compound	space group	system	functional	result
BaCuO$_{2}$(O$_{2}$)	P$\bar{1}$	-	r²SCAN+U	enthalpy of formation -1.32 eV/atom
Zr$_{2}$Ge	I4/mcm	(103)-oriented surface	DFT-PBEsol	γ$_{surf}$ 2.22 J/m2
HfZr$_{5}$Zn$_{4}$	P4/mmm	-	anisotropic Eliashberg theory in r²SCAN	r2SCAN superconducting critical temperature from the anisotropic Eliashberg equations 3.8 K
Cs$_{3}$Te$_{2}$Se$_{2}$	P$\bar{1}$	-	r²SCAN+rVV10	K$_{0}$ 13 GPa